DFT results

With r2SCAN, we obtain for Sr₂Ga₃Ge₄ (No. 64) a bulk resistivity times mean free path along the axis where the product is largest of 45.2 ×10⁻¹⁶ Ω m².
With r2SCAN, we obtain for Ca₂NiRhGe₄ (No. 38) a bulk resistivity times mean free path along the axis where the product is largest of 20.3 ×10⁻¹⁶ Ω m².
Calculations on La3SbN (P63/mmc) with r²SCAN+rVV10 yield a bulk resistivity times mean free path along the axis where the product is largest of 25.8 ×10⁻¹⁶ Ω m² and a current spin polarisation P of -7 %.
Calculations on Sc₄Ag₃Sn (No. 123) with r2SCAN yield a bulk resistivity times mean free path along the axis where the product is largest of 18.8 ×10⁻¹⁶ Ω m².